Simulation summary

Compound & Space group & Method & Result \\
\hline
MoO$_2$F & P4/mmm, #123 & r²SCAN+U & max. atomic moment 0.68 μB; volume magnetization μ$_{0M}$ 0.00 T; modulus of the electron spin polarization P(E$_F$) 0.00 %; lowest energy among non-FM spin configurations, referenced to FM -22 meV per magnetic atom \\
Sc$_2$Ti$_3$Sn$_3$(0001) surface & P6$_3$/mcm, #193 & r²SCAN & vacuum work function 3.07 eV \\
Ti$_3$CdC$_2$ & R3m, #160 & r²SCAN & magnetic moment 0.00 μB/atom \\
FeGa2N3 & Cmc21 & r²SCAN & compression modulus 190 GPa \\